Task: estimate the r2SCAN+rVV10 result for the reaction HfCpCl3 → C5H4Cl3Hf* + H* (by C-H scission; HfCpCl3 = trichloro(cyclopentadienyl)hafnium) at a full inhibitor layer of acetic acid (bound by AcOH → C2H3O2* + ½ H2; 7.4 per nm²), less one molecule per cell, on bare W(110) (1.48 nm² cell) (remark: not checked against measurements; from a constrained structure, not a true saddle).
Answer: transition-state energy (relative to the separated reactants) 3.31 eV, activation barrier (from the adsorbed state) 3.73 eV and shift of the transition-state energy by the inhibitor (inhibited less uninhibited surface, each at its best site) 6.21 eV

Q: What does rev-vdW-DF2//r2SCAN+rVV10 give for the etch step (*Ge)GeF3 + H2O(g) → *GeH + GeF3(OH)(g) (H2O breaking the last Ge-Ge back bond; once the site has reacted with 2 HF) on Ge(100)-(2×1), with one H on each dimer atom (1.28 nm² cell) (remark: r2SCAN+rVV10 missed its lab check on barriers)?
A: The activation barrier (from the adsorbed state) is 2.13 eV and the transition-state energy (relative to the separated reactants) is 1.82 eV.

Task: estimate the ωB97M-V//ωB97X-D3(BJ) result for the gas-phase dissociation GaMe(NH2)2⁻ → GaMe(NH2) + NH2⁻ (remark: not checked against measurements; the ion is at best metastable).
Answer: dissociation energy at 0 K 2.83 eV

Task: estimate the PBEsol ΔSCF on r2SCAN+rVV10 geometries result for a surface Ru atom (bonded to 9 Ru, and to C of the adsorbate; level with the adsorbate-free surface's top heavy atom; one of 3 alike) beside reacted Hf(MeCp)2Me(OMe) (split into C13H17HfO (on Ru) and CH3 (on Ru)) on pristine Ru(0001) (adsorption density 0.63 nm⁻²) (remark: its lab check passed, but had no case like this; other products may be lower).
Answer: core-level Ru 3d5/2 binding energy (from the Fermi level, calibrated to one measured line) 279.73 eV and core-level Ru 3d5/2 binding-energy shift (relative to the substrate's own line) -0.27 eV

Task: estimate the harmonic transition-state theory on RPBE//rev-vdW-DF2 result for the decomposition of C2H2* into 2 CH* over the Ru/Si-terminated (110) surface of RuSi in the CsCl structure.
Answer: log10 of the forward rate constant in s⁻¹ (200 °C) -0.3, log10 of the forward rate constant in s⁻¹ (300 °C) 2.1, log10 of the forward rate constant in s⁻¹ (400 °C) 3.8, log10 of the backward rate constant in s⁻¹ (300 °C, per site at unit coverages) 7.1 and log10 of the reaction probability per collision from the gas (300 °C) -6.0

Q: What does PBE0-D3(BJ)//ωB97X-D3(BJ) give for the gas-phase proton-transfer reaction TiF4 + HCOOH → Ti(HCOO)F3 + HF (remark: the same calculation in ωB97M-V missed its lab check on transition metals' reaction enthalpies)?
A: The reaction enthalpy at 298 K is 40.0 kJ/mol.

Task: estimate the ωB97M(2)//PBE0-D3(BJ) result for the gas-phase reaction Rh(hfac)(CO)2 + NH3 → Rh(NH2)(CO)2 + Hhfac (hfac: hexafluoroacetylacetonato) (remark: not checked against measurements).
Answer: reaction enthalpy at 298 K 175.4 kJ/mol

Q: What does r²SCAN give for an In atom (bonded to 5 O at 2.03 to 2.38 Å) in amorphous InGaZnO4 with a low mass density of 4.75 g cm⁻³ (quenched, defect-free, sample ID 4) (remark: such values missed their lab check, which had only other elements; a learned potential made the glass)?
A: The quadrupole coupling C_Q of ¹¹⁵In is 235 MHz and the field-gradient asymmetry η is 0.60.

Task: estimate the CCSD(T) with measured sublimation enthalpies and rev-vdW-DF2's formation energy of the solid result for the reaction IrH(PF3)4(g) + 10 Al(CH3)2Cl(g) + 13 H2(g) → IrAl(s) + 5 Al(CH3)Cl2(g) + 4 AlF3(g) + 15 CH4(g) + 4 PH3(g).
Answer: reaction enthalpy at 298 K -17.61 eV

Q: What does r²SCAN give for S substituting for Si at the coincidence interface of C54 TiSi2(001) with Ti-terminated TiN(111) (substituting for Si 1.3 Å from the interface plane, one solute atom per 1.38 nm², matched at 7:19 surface cells, rotated by 4.2°, TiN strained by -3.1% and -3.6%, with a the shortest axis and c the longest) (remark: not checked against measurements; an idealized interface, with no sites tried inside the TiN; may not be fully relaxed; the host has moments that may be an artifact; the interface was relaxed in a higher electronic state)?
A: The segregation energy from a substitutional site in bulk TiSi2 (negative if bound) is -0.56 eV.

Q: What does ωB97M-V//ωB97X-D3(BJ) give for gaseous AlMe2(nPr) (name: dimethyl(propyl)aluminium) (remark: the ion is at best metastable)?
A: The root-mean-square radius of the extra electron's orbital in the relaxed anion is 2.6 Å.

Q: What does PBEsol ΔSCF on r2SCAN+rVV10 geometries give for a surface O atom (bonded to H, and to Cl of the adsorbate; accepting an H bond from O, donating an H bond to O; 1.4 Å above the adsorbate-free surface's top heavy atom) beside reacted ClF3 (split into ClF2HO (with OH from the slab, with no bond to the surface) and F (on Si)) on hydroxylated α-cristobalite SiO2(101) (single silanols, 4.9 OH/nm²) (adsorption density 0.61 nm⁻²) (remark: its lab check passed, but had no case like this; other products may be lower)?
A: The core-level O 1s binding energy (from the vacuum level of the adsorbate-free surface, calibrated to one measured line) is 538.37 eV and the core-level O 1s binding-energy shift (relative to the substrate's own line) is 0.43 eV.

Q: What does rev-vdW-DF2 give for the band of the antisymmetric Mo-C stretch of C bonded to Mo and O (mixed with the skeletal bend at Mo bonded to five C and O; skeletal bend at C bonded to Mo and O; the lower in wavenumber of 2 such; one mode per cell) at the reacting site after the step Mo(CO)6 → Mo(CO)5* + CO on hydroxylated m-HfO2(-111) surface (OH coverage: 2.3 nm⁻² terminal, 2.3 nm⁻² bridging) (supercell cross-section 1.3 nm²) (remark: such values missed their lab check in r2SCAN+rVV10; the product may have lower forms)?
A: The harmonic wavenumber is 359 cm-1.

Task: estimate the r²SCAN result for a complex of the nitrogen vacancy and silicon-site carbon in beta-trisilicon tetranitride (charge state +3, at the N site with 3 Si neighbors at 1.73 Å) (remark: such values missed their lab check).
Answer: initial-state N 1s binding-energy shift from the perfect crystal (one atom 1.8 Å from the defect's centre) 3.12 eV, initial-state N 1s binding-energy shift from the perfect crystal (mean over 2 atoms 1.9 Å from the defect's centre) 2.85 eV, initial-state N 1s binding-energy shift from the perfect crystal (mean over 2 atoms 3.0 Å from the defect's centre, the lower in value of 2 sorts there) 1.69 eV, initial-state N 1s binding-energy shift from the perfect crystal (one atom 3.0 Å from the defect's centre, the higher in value of 2 sorts there) 2.17 eV, initial-state N 1s binding-energy shift from the perfect crystal (one atom 3.3 Å from the defect's centre) 1.94 eV and initial-state N 1s binding-energy shift from the perfect crystal (one atom 3.9 Å from the defect's centre) 2.17 eV

Q: What does optB88-vdW//rev-vdW-DF2 give for the reaction Cu(dmap)2* → Cu(dmap)* + dmap* on Al-terminated θ-CuAl2(001) precovered with 15.9 Al per nm² (1.83 nm² cell, dmap: 1-dimethylamino-2-propoxide) (remark: the same calculation in rev-vdW-DF2 missed its lab check on clean surfaces' barriers; the surface itself rearranges)?
A: The energy of the transition state relative to the gas-phase reactant is -4.49 eV and the energy of the transition state less that on the clean surface, both relative to the gas is 0.26 eV.

Task: estimate the HSE06 on r2SCAN+rVV10 geometries result for tetragonal (P42/nmc) Hf0.5Zr0.5O2 with Ce on 3.12% of the cation sites (stress-free, one quasi-random Zr16Hf15CeO64 cell) (remark: not checked against measurements).
Answer: highest filled level relative to the polar Pca21 phase's (aligned at the anions) -0.20 eV and lowest empty level relative to the polar Pca21 phase's (aligned at the anions) 0.10 eV

Task: estimate the B2GP-PLYP-D3(BJ)//ωB97X-D3(BJ) result for the gas-phase dissociative ionization e⁻ + SiCl2(thf) → SiCl(thf) + Cl⁺ + 2 e⁻ (thf: tetrahydrofuran) (remark: not checked against measurements).
Answer: thermochemical threshold energy at 0 K 17.29 eV

Q: What does r2SCAN ΔSCF give for an In atom (with a share of the trapped electrons; neighbours O at 2.14, 2.19, 2.31 and 2.36 Å; nearest metal In at 2.84 Å; 1.7 Å from the defect) at an O vacancy (charge 0; the missing O was bonded to 2 In and 1 Ga; nearest metals In at 1.7 Å, In at 1.7 Å, Ga at 2.6 Å, Ga at 3.1 Å and Ga at 3.3 Å) in amorphous In-Ga oxide (In:Ga = 2:1) (remark: not checked against measurements; a learned potential made the glass; it may ionize in a larger cell)?
A: The core-level In 3d binding-energy shift (relative to its element's mean in the defect-free film) is -0.75 eV.

Task: estimate the PBE0-D3(BJ)/SMD//B3LYP-D4 result for H3O⁺-promoted hydrolysis of the Si–O bond in the Ga silicate model cluster Si(OH)3-OGa(OH)2(H2O) in water (3 extra explicit H2O, [etchant] = 1 M, associative pathway) (remark: this method missed its lab check; in ωB97M-V/SMD it lies below a neighboring minimum, so is no barrier from that side; includes the metal's uptake of water; the metal may hold too few waters; forms with a further bridge, which can be much lower, were left out).
Answer: Gibbs energy of the first transition state relative to the separated reactants (Si-O forms, 25 °C) 48.8 kJ/mol

Task: estimate the TASK result for D023 zirconium trialuminide (ZrAl3 prototype, tI16) (remark: not checked against measurements).
Answer: ballistic conductance per area (across the (001) plane) 0.293 ×10¹⁵ S/m², ballistic conductance per area (across the (100) plane) 0.422 ×10¹⁵ S/m², ballistic conductance per area (across the (110) plane) 0.421 ×10¹⁵ S/m², ballistic conductance per area (across the (101) plane) 0.420 ×10¹⁵ S/m², ballistic conductance per area (across the (111) plane) 0.418 ×10¹⁵ S/m² and ballistic conductance per area (mean over all planes) 0.384 ×10¹⁵ S/m²

Task: estimate the DFT-LDA result for manganese replacing molybdenum at a (112)[1-10] symmetrical tilt boundary in C11b MoSi2 (solute coverage 2.44 atoms/nm²) (remark: the functionals differ on the solute's moment).
Answer: magnetic moment of the Mn solute 0.41 μB

Q: What does B2GP-PLYP-D3(BJ)//ωB97X-D3(BJ) give for the gas-phase dissociative ionization e⁻ + BMe2(AsH3) → BMe(AsH3) + CH3⁺ + 2 e⁻ (remark: not checked against measurements; a ground state's spin is unsure; the neutral has a lower form)?
A: The thermochemical threshold energy at 0 K is 13.40 eV.

Q: What does transition-state theory on r2SCAN+rVV10 give for butanethiol adsorbed on Cu2O(100) with 5.6 bridging OH per nm² (a model of copper's native oxide) (1.43 nm² cell) (remark: not checked against measurements)?
A: The Arrhenius activation energy of molecular desorption (250 °C) is 0.67 eV, the log10 of the prefactor of molecular desorption in s⁻¹ (250 °C) is 17.3, the log10 of the rate constant of molecular desorption in s⁻¹ (150 °C) is 9.3, the log10 of the rate constant of molecular desorption in s⁻¹ (250 °C) is 10.8, the log10 of the rate constant of molecular desorption in s⁻¹ (350 °C) is 11.8 and the log10 of the rate constant of molecular desorption in s⁻¹ (450 °C) is 12.6.

Q: What does RPBE//rev-vdW-DF2 give for the surface reaction H2_ads + Cl_ads → HCl_ads + H_ads on Co(0001) (remark: not checked against measurements)?
A: The reaction energy (each species adsorbed separately) is 0.80 eV.

Task: estimate the transition-state theory on ωB97M(2)//PBE0-D3(BJ) with Lindemann falloff result for the gas-phase reaction Zr(CH3)2Cp2 → Zr(CH2)Cp2 + CH4 (remark: the same calculation in ωB97M-V missed its lab check on main-group rates).
Answer: log10 of the rate constant in s⁻¹ (300 °C, in 100 Pa of N2) -2.4

Task: estimate the DFT-LDA result for Hf0.5Zr0.5O2:La (Pca2₁, 6.25% cation-site substitution, 1.56% of O sites vacant for charge balance) ((111) film, -2% biaxial strain, Hf15Zr15La2O63 SQS cell, homogeneous polarization switching via Pbcm with O crossing the cation planes) (remark: not checked against measurements).
Answer: switching barrier 123.8 meV per formula unit, energy of the reversed state relative to the start, with the dopants left in place 10.5 meV per formula unit and spontaneous polarization (half the charge switched along c) 63.6 μC/cm²

Q: What does r2SCAN-D4/SMD//B3LYP-D4 give for the aqueous cleavage of the Si-Ge bond of Si(OSiH3)3-GeH3 (a cluster model of SiGe under its native oxide) by F⁻ (3 extra explicit H2O, [etchant] = 1 M, associative pathway) (remark: this method missed its lab check; the change with temperature is unreliable; rough, as its top isn't a saddle; ωB97M-V's barriers for Ge and SiGe are far above those from measured etch rates)?
A: The log10 of the Eyring rate per bond in s⁻¹ (80 °C, 1 mol/L of etchant) is 4.8.

Q: What does LDA on r2SCAN+rVV10 geometries give for a free-standing (001) film of 6 cation layers cut from polar orthorhombic (Pca21) Hf0.5Zr0.5O2 (polar axis c, Hf and Zr in alternate planes, with 3 H2O taken up on each face per 26 Å² cell, faces named by its polarization as cut) (remark: not checked against measurements; the film left that phase as it relaxed, and what it became depends on the search; some molecules are loosely bound and turn easily; sensitive to the arrangement of H)?
A: The vacuum level at the polarization's positive face minus that at its negative face is 0.30 eV.

Q: What does r2SCAN+rVV10 give for antipolar orthorhombic Pbca HfO2 with a dysprosium cation fraction of 12.5% and a compensating oxygen-vacancy concentration of 3.12% of O sites (stress-free, Hf28Dy4O62 SQS supercell, one configuration)?
A: The volume per cation site is 33.81 Å³.

Q: What does CCSD(T)//ωB97X-D3(BJ) give for the electron-impact fragmentation of TiOBr2 gas into the cation TiOBr⁺ and the atomic anion Br⁻ (remark: not checked against measurements; some of this molecule's thresholds have a large triples correction)?
A: The thermochemical threshold energy at 0 K is 8.60 eV.

Q: What does CCSD(T)//ωB97X-D3(BJ) give for gas-phase negative ion formation via e⁻ + CH2FCH2 → C2H3F + H⁻ (parent molecule: 2-fluoroethyl radical) (remark: not checked against measurements)?
A: The thermochemical threshold energy at 0 K is 0.63 eV.

Q: What does RPBE give for the O interstitial at the (2 -3 5)/(-1 0 -1) asymmetric GB (104°) of NiSi (MnP structure) (site ranked 19 of 156 by stability with a machine-learned interatomic potential (1 = most stable), 0.79 solute atoms/nm²) (remark: not checked against measurements; may depend on the cell's size)?
A: The segregation energy from its most stable site in bulk NiSi (negative if bound) is -1.15 eV.